{"formula": "tetracesium lead hexabromide", "sg": "R-3c", "case": "cell parameters taken from Cs4PbI6", "xc": "GGA-PBE", "average nearest-neighbor distance [Å]": 3.374, "avg. 1NN shell distance (Br site) [Å]": 3.096}
{"formula": "AlInO3", "sg": "R32", "case": "under uniaxial strain of +2.25% in the [0001] direction, other dimensions fixed", "xc": "GGA-PBEsol", "average nearest-neighbor distance [Å]": 1.988, "shortest bond length from Al to its first coordination sphere [Å]": 1.938, "distance from aluminum to the furthest atom in its first coordination sphere [Å]": 2.002}
{"formula": "WC", "sg": "P-6m2", "case": "on the lattice of NbC", "xc": "GGA-PBE", "average nearest-neighbor distance [Å]": 2.277, "mean bond length between the W site and its 6 nearest neighbours [Å]": 2.277}
{"formula": "PbYPS", "sg": "P4/mmm", "case": "ε_biax = +2.4% in the (001) plane, all other strains zero", "xc": "GGA-PBE", "average nearest-neighbor distance [Å]": 2.917, "shortest bond length from S to its first coordination sphere [Å]": 2.917, "distance from sulfur to the furthest atom in its first coordination sphere [Å]": 2.973}
{"formula": "Cu3Ru", "sg": "P4/mmm", "case": "under +3% shear between [110] and [001]", "xc": "GGA-PBEsol", "average nearest-neighbor distance [Å]": 2.500, "shortest bond length from Cu to its first coordination sphere [Å]": 2.490, "distance from copper to the furthest atom in its first coordination sphere [Å]": 2.675}
{"formula": "SnSi3", "sg": "P-4m2", "case": "under uniaxial strain of +2.25% in the [110] direction, other dimensions fixed", "xc": "GGA-PBE", "average nearest-neighbor distance [Å]": 2.473, "shortest bond length from Si to its first coordination sphere [Å]": 2.432, "distance from silicon to the furthest atom in its first coordination sphere [Å]": 2.599}
{"formula": "AlNi2Co", "sg": "R-3m", "case": "cell parameters taken from CoCu2Al", "xc": "GGA-PBEsol", "average nearest-neighbor distance [Å]": 2.546, "mean bond length between the Ni site and its 12 nearest neighbours [Å]": 2.569}
{"formula": "AlGa3O6", "sg": "Cm", "case": "ε_biax = -2.25% in the (010) plane, all other strains zero", "xc": "GGA-PBEsol", "average nearest-neighbor distance [Å]": 1.814, "shortest bond length from Al to its first coordination sphere [Å]": 1.755, "distance from aluminum to the furthest atom in its first coordination sphere [Å]": 1.778}
{"formula": "InGaN2", "sg": "P-4m2", "case": "+3.6% shear strain between [110] and [001]", "xc": "GGA-PBEsol", "average nearest-neighbor distance [Å]": 2.008, "shortest bond length from Ga to its first coordination sphere [Å]": 1.966, "distance from gallium to the furthest atom in its first coordination sphere [Å]": 1.980}
{"formula": "ScBaGeH", "sg": "P3m1", "case": "cell parameters taken from BaAlGeH", "xc": "GGA-PBEsol", "average nearest-neighbor distance [Å]": 2.262, "avg. 1NN shell distance (Sc site) [Å]": 1.986}
{"formula": "Al8ScEu", "sg": "C2/m", "case": "under uniaxial strain of -2.25% in the [010] direction, other dimensions fixed", "xc": "LDA", "average nearest-neighbor distance [Å]": 2.626, "shortest bond length from Eu to its first coordination sphere [Å]": 3.196, "distance from europium to the furthest atom in its first coordination sphere [Å]": 3.603}
{"formula": "ZnMg5O6", "sg": "P31m", "case": "under +0.75% shear between [11-20] and [0001]", "xc": "GGA-PBE", "average nearest-neighbor distance [Å]": 1.988, "shortest bond length from Mg to its first coordination sphere [Å]": 1.982, "distance from magnesium to the furthest atom in its first coordination sphere [Å]": 2.004}
{"formula": "Cd3MgSSe3", "sg": "R3m", "case": "under +5.4% shear between [1-100] and [11-20]", "xc": "GGA-PBEsol", "average nearest-neighbor distance [Å]": 2.566, "shortest bond length from S to its first coordination sphere [Å]": 2.527, "distance from sulfur to the furthest atom in its first coordination sphere [Å]": 2.575}
{"formula": "BaCsClBr2", "sg": "P4/mmm", "case": "cell parameters taken from CsPbClBr2", "xc": "GGA-PBE", "average nearest-neighbor distance [Å]": 3.173, "mean bond length between the Ba site and its 6 nearest neighbours [Å]": 2.957}
{"formula": "Pb3SeTe2", "sg": "P-3m1", "case": "cell parameters taken from Sn3SeTe2", "xc": "r²SCAN", "average nearest-neighbor distance [Å]": 3.103, "mean bond length between the Pb site and its 6 nearest neighbours [Å]": 3.127}
{"formula": "PtIrSi2", "sg": "Pmn21", "case": "under uniaxial strain of +1% in the [100] direction, other dimensions fixed", "xc": "r²SCAN", "average nearest-neighbor distance [Å]": 2.403, "shortest bond length from Pt to its first coordination sphere [Å]": 2.402, "distance from platinum to the furthest atom in its first coordination sphere [Å]": 3.023}